Q: What does transition-state theory on PBEsol give for a single Al atom adsorbed at the B step edge (triangular microfacet) of Rh(111) (remark: the same calculation in r2SCAN+rVV10 missed its lab check on barriers)?
A: The rate per path of hopping along the step's foot (25 °C) is 8e+06 s⁻¹, the rate per path of hopping along the step's foot (100 °C) is 1.1e+08 s⁻¹, the rate per path of hopping along the step's foot (250 °C) is 2e+09 s⁻¹ and the rate per path of hopping along the step's foot (400 °C) is 1e+10 s⁻¹.

Q: What does transition-state theory on r²SCAN+rVV10 give for a lone aluminum adatom at an A step on Al(111) whose edge has copper in every second site (remark: this method missed its lab check on barriers; the added element's arrangement is assumed)?
A: The rate per path of hopping along the step's foot (25 °C) is 7800 s⁻¹, the rate per path of hopping along the step's foot (100 °C) is 490000 s⁻¹, the rate per path of hopping along the step's foot (250 °C) is 5.6e+07 s⁻¹ and the rate per path of hopping along the step's foot (400 °C) is 7.8e+08 s⁻¹.

Task: estimate the transition-state theory on PBEsol with r²SCAN+rVV10's prefactor result for a single Cr adatom at an A step (with a square microfacet) of Ir(111) (remark: the same calculation in r2SCAN+rVV10 missed its lab check on barriers).
Answer: rate per path of hopping along the step's foot (25 °C) 0.79 s⁻¹, rate per path of hopping along the step's foot (100 °C) 310 s⁻¹, rate per path of hopping along the step's foot (250 °C) 280000 s⁻¹ and rate per path of hopping along the step's foot (400 °C) 1.2e+07 s⁻¹

Q: What does transition-state theory on RPBE with r²SCAN+rVV10's prefactor give for an isolated Zr adatom at a close-packed step edge of Cu(100) (remark: the same calculation in r2SCAN+rVV10 missed its lab check on barriers; the adatom is metastable, as it's lower once it enters or rearranges the surface)?
A: The rate per path of hopping along the step's foot (25 °C) is 5.6e+07 s⁻¹, the rate per path of hopping along the step's foot (100 °C) is 4.8e+08 s⁻¹, the rate per path of hopping along the step's foot (250 °C) is 5.7e+09 s⁻¹ and the rate per path of hopping along the step's foot (400 °C) is 2.2e+10 s⁻¹.